r2SCAN run on InGaZnO4 in the amorphous phase, O atom (bonded to 1 In and 2 Ga; 2.42 Å from the defect) at an O vacancy (charge +2; the missing O was bonded to 2 In and 1 Zn; nearest metals Zn at 2.1 Å, In at 2.2 Å, In at 2.4 Å, Ga at 3.1 Å and Ga at 3.4 Å) (remark: such values missed their lab check; a learned potential made the glass) finished: quadrupole coupling C_Q of ¹⁷O = 5.08 MHz, field-gradient asymmetry η = 0.68